Simulation summary

| Compound | Case | Method | Remark | Result |
|---|---|---|---|---|
| OH-covered a-SiO2 with 4.1 OH nm⁻² | reaction O-H* + SiMe3(NMe2) → O-SiMe2(NMe2)* + CH4 (first ligand exchange), 1.45 nm² simulation cell | ωB97M-V//r²SCAN+rVV10 | r2SCAN+rVV10 missed its lab check on barriers; a higher saddle may lie on the way; a lower path may exist; one patch of a glass that a learned potential made | activation energy from the adsorbed state 1.84 eV; apparent activation energy (TS relative to the separated reactants) 0.77 eV; reverse barrier from the adsorbed products 2.88 eV; maximum uphill energy along the full pathway through desorption, from any state to any later one 1.84 eV |
| otherwise hydrogen-terminated Si(110) surface | reaction SiH3Cl(g) → SiH3* + Cl* (dissociative adsorption) at two bonded surface atoms (bare Si and bare Si), 1.25 nm² simulation cell | r²SCAN+rVV10 | this method missed its lab check on barriers | activation energy from the adsorbed state 0.13 eV; apparent activation energy (TS relative to the separated reactants) -0.27 eV; activation energy of the reverse reaction 2.14 eV; energetic span δE, max(E_j − E_i) with state j after state i 0.13 eV |